Simulation summary

crystal  case  theory  remark  Gibbs energy barrier at 80 °C (largest rise from the reactants or any minimum reached first) [kJ/mol]  log10 of the Eyring rate per bond in s⁻¹ (80 °C, 1 mol/L of etchant)
breaking of the Ge–O bond of cluster Ge(GeH₃)₂(OH)–OGeH₃ (model of the native oxide on germanium) by OH⁻ ions in water  3 further explicit waters, etchant at 1 mol/L, associative path  ωB97M-V/SMD//B3LYP-D4  this method missed its lab check; the change with temperature is unreliable  51.1  5.3